Simulation summary

Ag<sub>2</sub>AuGe<sub>2</sub>P<sub>6</sub>Si<sub>3</sub> (space group Cm) by r²SCAN (remark: without scattering by electrons; metallic, and in good metals electrons carry most of the heat; the lattice part leaves out scattering by electrons, so may be too high) -> a-axis lattice thermal conductivity at room temperature (r2SCAN, phonon BTE) 2.91 W/m-K, lattice contribution to the thermal conductivity along b at room temperature (Boltzmann transport, r2SCAN meta-GGA) 5.45 W/m-K, c-axis phonon thermal conductivity κ<sub>ph</sub> at room temperature (Boltzmann transport equation, r²SCAN meta-GGA) 2.81 W/m-K, average LTC at room temperature excluding isotope scattering, from r2SCAN Boltzmann transport calculations 3.76 W/m-K, r2SCAN Boltzmann-transport lattice thermal conductivity κ<sub>l</sub> along the best-conducting direction at room temperature 5.45 W/m-K
Sc2Cd2O (space group Fd-3m) by r2SCAN+rVV10 -> E<sub>f</sub> -1.43 eV/atom
AgAlGeSe4 (space group I-4), temperature: 600, bands: hse06, carriers: holes, doping: 19 by strained cells' levels (r2SCAN, without spin-orbit coupling) -> valence-band deformation potential 1.2 eV
AuBa<sub>6</sub>In<sub>7</sub>O<sub>16</sub> (space group I-42d) by r²SCAN -> avg. screening shift (O 1s) 1.39 eV